Simulation summary

Within PBE, Y2Ti2O3S3 (#115) is found to have a D(E) averaged from about 0.2 eV below to about 0.2 eV above EF of 0.510 states/eV per atom, an electron spin polarization in an energy window around EF of -12.29 % and a maximum atom-resolved spin moment of 0.172 μ_B.
Within LDA, vacancy-ordered double perovskite Cs2SnCl6 (#225) is found to have an E_f of -1.85 eV/atom.
Ru4Ir3 (#156) (+1.5% axial strain along [11-20] at fixed cross-section) was studied in LDA, where its theoretical band gap equals 0.00 eV.
In2SeS (Pmn21) was studied in PBE, where its harmonic mean of the directional hole effective masses equals 0.624 m_0.
Within PET-OMAD-S (machine-learned potential), Pt3NiAl4 (#146) (ε_biax = -0.5% in the (0001) plane) is found to have a lowest zone-center optical phonon frequency (negative if imaginary) of 96.78 cm-1.
VPt3 (Pm-3m) was studied in PBE, where its net magnetization equals 0.31 μB per atom. Experiment gives it a saturation moment per atom of 0.0253 μB (Cu3Au type, atomically ordered).
Within PBE, Er3FeCrS7 (#173) is found to have an E_f of -1.66 eV/atom.
Within PBE+U, K2Na3NiO4 (Pmn21) is found to have a maximum atom-resolved spin moment of 2.010 μ_B.
Within HSE06@PBE, MgZnSe2 (R-3m) is found to have a theoretical band gap of 1.10 eV.
Within LDA, Ag3CuIn4 (#25) (ε_biax = -0.75% in the (001) plane) is found to have a D(E) averaged from about 0.2 eV below to about 0.2 eV above EF of 0.352 states/eV per atom.
Within PBEsol, TaSi2CGe2 (P3m1) (at 6 GPa) (remark: doubtful: the cells may differ in a second way, such as a distortion that only some of them made, so their differences needn't come from the stated change) is found to have a mean atomic volume of 14.7 Å³ per atom.
Within PBE, InAl4BN6 (#156) (remark: doubtful: it includes the strain energy of another functional's geometry) is found to have an E_f of -0.85 eV/atom.